Calculated properties

Calculations on Li2La2SnSi2 (space group Cmc21) with PET-OMat-S (machine-learned potential) yield a K0 of 55 GPa.

Calculations on Ta6AuPd (space group Pm-3) with EAM (force field) yield a K0 of 177 GPa.

With MACE-MPA-0 (machine-learned potential), we obtain for CoPdNiSi6 (space group P3m1) a K0 of 168 GPa.

Calculations on Hf2Si2PI (space group P4mm) with SevenNet-0 (machine-learned potential) (remark: doubtful: it relaxed to a cell whose proportions differ from the given one's by over 8%) yield a K0 of 59 GPa.

With PET-OMAD-S+D3(BJ) (machine-learned potential), we obtain for Cd6S5Se (space group P-4m2) a K0 of 63 GPa.

Calculations on Mo3Ti (space group Pm-3n) with PET-OMat-S (machine-learned potential) yield a K0 of 204 GPa.

Calculations on ordered LuRuGe0.5Si0.5 (space group Pmn21) with PET-OMAD-S (machine-learned potential) yield a K0 of 134 GPa.

With PET-MAD-S 1.6+D3(BJ) (machine-learned potential), we obtain for KSbS2 (space group R-3m) (on the lattice of KYS2) a K0 of 44 GPa.

Calculations on Mg3SeTe2 (space group I-4m2) with MACE-MPA-0 (machine-learned potential) yield a K0 of 40 GPa.

With rigid-ion Morse (force field), we obtain for strontium zinc oxide (space group P4/mmm) a K0 of 92 GPa.

Calculations on Al (space group Fm-3m) with DFT-PBEsol yield a K0 of 80 GPa. When it is measured, the bulk modulus is 70 GPa (approximate).

Calculations on Hf3NbC4 (space group Pm-3m) with MACE-MPA-0 (machine-learned potential) yield a K0 of 296 GPa.

Calculations on LiBiO3 (space group R-3c) with MACE-MPA-0+D3(BJ) (machine-learned potential) yield a K0 of 114 GPa.

Calculations on Co2Ag2AlBi (space group P3m1) with SevenNet-l3i5 (machine-learned potential) yield a K0 of 73 GPa.

With DFT-PBEsol, we obtain for sodium (space group Im-3m) a K0 of 8 GPa. In the lab, Na (Im-3m) shows a bulk modulus of 6.4 GPa (bcc).

With PET-OMat-S (machine-learned potential), we obtain for NbZrTiN3 (space group P3m1) a K0 of 265 GPa.

Calculations on Au (space group Fm-3m) with DFT-r2SCAN yield a K0 of 154 GPa. Measurements on it find a bulk modulus of 167 GPa.

With DFT-r2SCAN, we obtain for TaSe4 (space group P4/mcc) a K0 of 56 GPa.

With DFT-PBEsol, we obtain for InGaAlP3 (space group P3m1) a K0 of 78 GPa.

Calculations on MnFeCo6 (space group P4/mmm) with MEAM (force field) yield a K0 of 201 GPa.

Calculations on NbSi2O6 (space group C222) with DFT-PBE yield a K0 of 86 GPa.

With MACE-MPA-0 (machine-learned potential), we obtain for Ba2BiNbO6 (space group P4/mmm) a K0 of 106 GPa.

Calculations on calcium magnesium nitride (space group P-3m1) with DFT-r2SCAN yield a K0 of 112 GPa.

With PET-OMat-S (machine-learned potential), we obtain for ordered TaW0.25Mo0.75N2 (space group C2/m) a K0 of 343 GPa.

Calculations on CdHg2S3 (space group Cm) with Stillinger-Weber (force field) yield a K0 of 66 GPa.

With PET-MAD-S 1.6 (machine-learned potential), we obtain for strontium disilicide (space group Pnma) a K0 of 40 GPa. Experiment gives SrSi2 (SrSi2 type, P4332) a bulk modulus of 50.3 GPa.

Calculations on MoNi2Al (space group Fm-3m) with EAM (force field) yield a K0 of 126 GPa.

Calculations on gallium arsenide (space group P63/mmc) with DFT-PBE yield a K0 of 71 GPa. Experiment gives GaAs (zincblende, F-43m) a bulk modulus of 75.3 GPa.

With PBE+D4, we obtain for sulfur (space group P3121) a K0 of 20 GPa. As measured, S (orthorhombic, Fddd) has a bulk modulus of 7.7 GPa.

With PET-OMat-S (machine-learned potential), we obtain for AgTlSe2 (space group R3m) a K0 of 39 GPa.

With PET-OMat-S (machine-learned potential), we obtain for Ru3Co6Cu5 (space group P3m1) a K0 of 177 GPa.

Calculations on silicon with PET-OMAD-S (machine-learned potential) yield a K0 of 88 GPa. As measured, it has a bulk modulus of 98 GPa (diamond).